DFT results

Compound	Space group	System	Functional	Remark	Result
nickel hafnium phosphide (NiHfP$_{2}$)	P4/nmm, #129	neutral interstitial P (P$_\text{i}$), simulation box of 32 atoms	OFR2	doubtful: the average over energy may be far from the value at the Fermi level itself, and can even change the other way	DOS near E$_{F}$ (about ±0.4 eV) 0.403 states/eV per atom
W-Mo compound W$_{5}$Mo$_{7}$	C2/m, #12	substitutional Mn on the W site (Mn$_\text{W}$) (next to 6 Mo and 2 W), substituted fraction x = 1/15	DFT-PBEsol	-	DOS near E$_{F}$ (about ±0.4 eV) 0.593 states/eV per atom; spin polarisation near the Fermi level 8.15 %; maximum atom-resolved spin moment 2.117 μ_B
In$_{6}$AlP$_{3}$As$_{4}$	Cm, #8	-	DFT-r2SCAN	-	DOS near E$_{F}$ (about ±0.4 eV) 0.408 states/eV per atom
Zr-Ti-Ir-In compound Zr$_{2}$TiIr$_{2}$In$_{3}$	Amm2, #38	-	HSE12s	-	DOS near E$_{F}$ (about ±0.4 eV) 0.271 states/eV per atom
zirconium titanium nickel silicide (ZrTi$_{2}$NiSi$_{4}$)	Pm, #6	substitutional W on the Ti site (W$_\text{Ti}$) (4-fold site), with 25% tungsten	DFT-r2SCAN	-	DOS near E$_{F}$ (about ±0.4 eV) 0.482 states/eV per atom
barium titanium phosphide (BaTiP$_{2}$)	P4/nmm, #129	-	DFT-PBEsol	-	DOS near E$_{F}$ (about ±0.4 eV) 0.178 states/eV per atom
Ti-Pd compound Ti$_{3}$Pd$_{5}$	P4/mmm, #123	substitutional In on the Ti site (In$_\text{Ti}$) (next to 9 Pd and 5 Ti), with 16.7% indium	DFT-PBEsol	-	DOS near E$_{F}$ (about ±0.4 eV) 0.671 states/eV per atom
Mo-Rh-Pt compound MoRhPt	I4mm, #107	-	DFT-HSE06	-	DOS near E$_{F}$ (about ±0.4 eV) 0.611 states/eV per atom